Computed values

Al3Ba2O18Sb3Sr4 (space group #139) was studied in HSE06, where its theoretical least direct gap equals 3.79 eV and its theoretical band gap with spin-orbit coupling equals 3.79 eV.

Ag3S4V (space group #215) was studied in HSE06, where its theoretical least direct gap equals 1.94 eV and its theoretical band gap with spin-orbit coupling equals 1.71 eV.

CsHO (space group #52) was studied in HSE06, where its theoretical least direct gap equals 4.08 eV, its theoretical band gap with spin-orbit coupling equals 4.08 eV, its density equals 3.82 g/cm³ and its energy above competing phases equals 42 meV/atom.

Within r2SCANh, AlInSb2 (space group #115) is found to have a theoretical least direct gap of 1.43 eV, a density of 5.02 g/cm³ and an energy above competing phases of 9 meV/atom.